According to r²SCAN+rVV10, atomic Au on a single ZrS$_{2}$ sheet (1T polytype, isolated adatom) (remark: may depend on the cell and k-mesh) has a nearest-neighbor S distance at the saddle point of the minimum-barrier hop of 2.27 Å, a Δz from the clean surface's topmost atom, at the saddle point of the hop with the lowest activation energy of 0.74 Å, a QTAIM (Bader) charge at the saddle point of the lowest-barrier hop of 0.12 e and an absolute Hirshfeld spin moment of the adatom at the saddle point of the easiest hop of 0.00 Bohr magnetons.